| formula | symmetry | case | theory | remark | result |
|---|---|---|---|---|---|
| Ca2Lu2O5 | P4/mmm | - | GGA-PBEsol | - | volume 15.0 Å³ per atom |
| Ba2CdGa7 | P-4m2 | - | r²SCAN | - | density of states within about 0.2 eV of the Fermi level 0.306 states/eV per atom |
| Ba2PtNiO6 | Fm-3m | - | GGA-PBEsol | doubtful | formation energy -1.56 eV per atom |
| CuAgPO3 | Pc | - | GGA-PBEsol | - | volume 14.7 Å³ per atom |
| VClBr3 | Pmn21 | at a pressure of 0.5 GPa | LDA | - | density of states within about 0.2 eV of the Fermi level 0.932 states/eV per atom; spin polarisation near the Fermi level 100 %; largest spin moment on one atom 1.044 μB |
| CdSnTe2 | P4/mmm | same cell size and shape as PbSnTe2 | GGA-PBEsol | - | bulk modulus 29 GPa |
| C14H8N2Se3 | Pca21 | - | HSE06+D3 | - | calculated smallest direct gap 1.949 eV; hole mass (harmonic mean over directions) 3.961 m_e |
| Li3CrH6 | C2/m | - | PET-OMat-S (machine-learned potential) | - | formation energy -0.23 eV per atom |
| LiSn2Cl5 | P1 | +1% biaxial strain in the (001) plane | HSE12 | - | calculated band gap 3.56 eV |
| CoNiV2Sb4 | P-31m | - | GGA-PBEsol | - | volume 17.8 Å³ per atom |
| Ti2WMoS8 | Imm2 | - | LDA | - | volume 17.2 Å³ per atom |
| TiAsS4 | P2/m | - | rev-vdW-DF2 | - | formation energy -0.77 eV per atom |